{"compound": "orthorhombic RhEr2Si2B(001) surface", "space_group": "No. 70", "method": "r2SCAN+rVV10", "specific surface energy [J m⁻²]": 2.02}
{"compound": "orthorhombic NiCoSi2(101) surface", "space_group": "No. 31", "method": "DFT (r2SCAN)", "specific surface energy [J m⁻²]": 1.91}
{"compound": "tetragonal CoFe2(110) surface", "space_group": "No. 139", "method": "DFT (r2SCAN)", "specific surface energy [J m⁻²]": 2.69}
{"compound": "monoclinic MgNa2SiSe4(110) surface", "space_group": "No. 5", "method": "DFT (r2SCAN)", "remark": "perhaps lowered by a distortion", "specific surface energy [J m⁻²]": 0.49}
{"compound": "tetragonal TiAlPrBaO6(001) surface", "space_group": "No. 99", "method": "DFT (r2SCAN)", "remark": "may be polar", "specific surface energy [J m⁻²]": 1.24}
{"compound": "orthorhombic ScCu3O6(241) surface", "space_group": "No. 65", "method": "r2SCAN+U+rVV10", "specific surface energy [J m⁻²]": 1.25}
{"compound": "tetragonal Zn2NF(213) surface", "space_group": "No. 122", "method": "r2SCAN+rVV10", "remark": "may be polar", "specific surface energy [J m⁻²]": 1.09}
{"compound": "bixbyite In2O3", "space_group": "Ia-3", "system": "(111) surface", "method": "DFT (r2SCAN)", "specific surface energy [J m⁻²]": 1.01}